Within r2SCAN, CaO₁₂Ru₃ [Cc] is found to have a maximum local moment m_max of 0.25 μB, a Js of 0.08 T, an unsigned degree of spin polarisation at EF of 100 % and an energy of the lowest non-ferromagnetic order relative to the ferromagnetic state of 6 meV per magnetic atom.
A (103)-oriented surface of germanium ditelluride [I4̄2d] was studied in r2SCAN+rVV10, where its surface energy σ equals 0.4 J m-2.
Within r2SCAN, Hf2AlSi2 [Immm] is found to have a density of 8.81 g/cm3, a decomposition energy ΔEd (compound minus competing phases) of 15 meV per atom, an atomization energy per atom of 5.80 eV/atom and a density of states at the Fermi level of 0.39 per eV per atom.
Within r2SCAN, a (310)-oriented surface of Au₃Pd₇ [C2/m] is found to have a WF of 5.2 eV.
CrO₄Ti [I4₁md] was studied in r2SCAN+U, where its ΔHf equals -2.6 eV/atom.
Within r2SCAN, a (0001)-oriented surface of AlGdGe₂Zn [P3m1] is found to have a surface energy σ of 0.9 J m-2.
Within r2SCAN, a (100)-oriented surface of grossite monocalcium dialuminate is found to have an E_vac − E_VBM of 7.3 eV.
Within r2SCAN, Mn2CoSi [I-4m2] is found to have a maximum local moment m_max of 3.10 μB, a Js of 0.25 T, an unsigned degree of spin polarisation at EF of 70 % and an energy of the lowest non-ferromagnetic order relative to the ferromagnetic state of -163 meV per magnetic atom.
Measurements on FeO (B1, Fm-3m) find a density of 5.745 g/cm³. FeO [C2/c] was studied in r2SCAN+U, where its density equals 5.79 g/cm3 and its decomposition energy ΔEd (compound minus competing phases) equals 10 meV per atom.
Within r2SCAN, BaNi₂Sb₄ [Fddd] is found to have a ΔHf of -0.4 eV/atom.
Co₇Si [Fm3̄m] was studied in r2SCAN, where its maximum local moment m_max equals 1.89 μB, its Js equals 1.55 T, its unsigned degree of spin polarisation at EF equals 33 % and its energy of the lowest non-ferromagnetic order relative to the ferromagnetic state equals 104 meV per magnetic atom.
A (101̄0)-oriented surface of H₆LiRb₂Ru [P3̄m1] was studied in r2SCAN, where its E_vac − E_VBM equals 3.1 eV.
Fe₇Li₄O₁₂ [C2/m] was studied in r2SCAN+U, by a search for non-collinear orders, where its net magnetic moment (non-collinear calculation) equals 0.00 μB per formula unit.
Within the RPA on formation and cohesion (on r2SCAN's orbitals), Al₂B₂CrMo [Amm2] is found to have a RPA cohesive energy of 4.99 eV/atom and a formation energy in the random phase approximation of -0.39 eV/atom.
Within r2SCAN, a (021)-oriented surface of In₄S₅Se [Pmmn] is found to have an E_vac − E_VBM of 6.4 eV.
Within r2SCAN, Ba₃F₁₂Sc₂ [P4/mbm] is found to have a ΔHf of -4.3 eV/atom.